- BaZrSn₂O₆ in P4mm: OFR2 hole mass (harmonic mean over directions) 1.894 m_e
- Al₂BiSbO₈ in Immm: DFT-PBEsol hole mass (harmonic mean over directions) 1.277 m_e, shear modulus (Hill average) 105.7 GPa, Young's modulus (Hill average) 269.3 GPa, Poisson's ratio (Hill average) 0.274, longitudinal speed of sound in a polycrystal 7.173 km/s
- fcc krypton: MGGAC (remark: doubtful) hole mass (harmonic mean over directions) 2.264 m_e
- Zn₂Al₃GaTe₈ in C2: DFT-PBEsol hole mass (harmonic mean over directions) 0.265 m_e
- Rb₂MnBr₄ in Fmmm, +2% uniaxial deformation along [001], cell otherwise fixed: DFT-PBEsol hole mass (harmonic mean over directions) 1.414 m_e, largest spin moment on one atom 4.185 μB, energy relative to the unstrained cell 1.126 meV/atom, uniaxial stress, positive in tension 0.624 GPa
- Yb2O2Te in P-3m1, at 3 GPa: r²SCAN-L (remark: 4f levels left out) hole mass (harmonic mean over directions) 0.378 m_e
- wurtzite cadmium(II) sulfide in P6₃mc, uniaxial strain ∥ [11̄00]: +1%: DFT-r2SCAN hole mass (harmonic mean over directions) 0.438 m_e, energy relative to the unstrained cell 0.328 meV/atom, uniaxial stress, positive in tension 0.489 GPa [experimental value: unstrained CdS (wurtzite, P63mc): hole mass 0.8 m_e]
- C6H3Cl3 in C2/c: DFT (LDA) hole mass (harmonic mean over directions) 2.177 m_e
- Cs₃AgH₄ in Imm2: DFT-HSE06 (remark: doubtful) hole mass (harmonic mean over directions) 1.299 m_e
- Ca₂SiS₄ (calcium thiosilicate) in P2₁/m, in the Sr₂SiS₄ lattice: GLLB-SC (remark: doubtful) hole mass (harmonic mean over directions) 1.021 m_e
- HfZrSi₂C₄ in P3m1: DFT-PBEsol hole mass (harmonic mean over directions) 0.990 m_e, median energy of the optical transitions 2.873 eV
- BaPbSnO₄ in Cmc2₁: DFT-r2SCAN hole mass (harmonic mean over directions) 1.360 m_e
- C₅H₈F₄N₂O in C2/c: HSE06+D3(BJ) (remark: doubtful) hole mass (harmonic mean over directions) 9.101 m_e
- SbSe₂ in C2/m, +2% (001) biaxial strain, out-of-plane dimension fixed: r²SCAN+D3(BJ) hole mass (harmonic mean over directions) 0.243 m_e, energy relative to the unstrained cell 7.064 meV/atom, mean in-plane stress, positive in tension 1.982 GPa
- Sr₆TeS₄Se in C2/m, at 1.5 gigapascals: SCAN+rVV10 hole mass (harmonic mean over directions) 0.524 m_e
- GaAl₅SbAs₅ in Pmm2, +4.5% shear, axes [100] and [010]: DFT-PBEsol hole mass (harmonic mean over directions) 0.206 m_e, energy relative to the unstrained cell 3.979 meV/atom, shear stress 1.187 GPa
- Sn₃Ge₂SiN₈ in R3m: DFT-r2SCAN hole mass (harmonic mean over directions) 0.660 m_e
- NaMg₄PAs₂ in P4/mmm: DFT-HSE06 (remark: doubtful) hole mass (harmonic mean over directions) 0.491 m_e
- Sr₂PbS₃ in Immm: TASK hole mass (harmonic mean over directions) 0.507 m_e
- PbZrN₂ in R3̄m: DFT-r2SCAN hole mass (harmonic mean over directions) 0.334 m_e
- LuTaN2O in P4mm, at 10 GPa: HLE17 hole mass (harmonic mean over directions) 0.493 m_e
- Cd3BeS2Te2 in Pm, +1.5% biaxial strain in the (001) plane: DFT-PBEsol hole mass (harmonic mean over directions) 0.221 m_e, energy relative to the unstrained cell 3.042 meV/atom, mean in-plane stress, positive in tension 1.359 GPa
- MnBr₂ (manganese dibromide) in C2/m: r²SCAN+rVV10 hole mass (harmonic mean over directions) 1.010 m_e, largest spin moment on one atom 4.594 μB [experimental value: MnBr2 (CdI2 type, P-3m1): ordered moment 5 μB (for Mn)]
- C₂₆H₁₀F₄S₄ in P2₁/c, at 0.5 gigapascals: r²SCAN+rVV10 hole mass (harmonic mean over directions) 4.502 m_e